alpha-GaN, Mn-Al pair (Mn<sub>Ga</sub>–Al<sub>Ga</sub>), charge 0, spin 2, about Cs symmetry, nucleus: Mn with 4 N at 1.95 to 2.02 Å, part of the defect and with the most spin
functional: hybrid DFT (HSE06)
remark: not checked against measurements
quadrupole coupling eQVzz/h of ⁵⁵Mn: -49.9 MHz
field-gradient asymmetry η: 0.84

zinc-blende Si<sub>0.5</sub>Ge<sub>0.5</sub>, Mn interstitial, an ordered alloy, charge +2, spin 5/2, about Td symmetry, nucleus: Mn with 4 Si at 2.51 to 2.52 Å and 6 Ge at 2.83 Å, part of the defect and with the most spin
functional: r2SCAN on HSE06 geometries
remark: not checked against measurements
quadrupole coupling eQVzz/h of ⁵⁵Mn: 0.00 MHz

diamond cubic Si (space group Fd-3m), Au on Si's site next to interstitial Mn, charge 0, spin 2, about Cs symmetry, nucleus: Mn with 9 Si at 2.50 to 2.77 Å and 1 Au at 2.54 Å, part of the defect and with the most spin
functional: PBEsol on HSE06 geometries
remark: not checked against measurements; sensitive to the k-mesh
quadrupole coupling eQVzz/h of ⁵⁵Mn: -30.4 MHz